According to HSE06 hybrid DFT, Sc6Bi2PS3 in C2/m has a calculated energy band gap of 0.00 eV.

According to MACE-MPA-0 (machine-learned potential), BaSr2As2 in #164 has a V/N of 36.2 Å^3/atom.

At the DFT-LDA level, Cu2Sc2STe3 in #5 shows a V/N of 21.6 Å^3/atom.

According to r2SCAN+D3(BJ)-ATM, BaScLiSSe2 in #63 has a V/N of 23.1 Å^3/atom.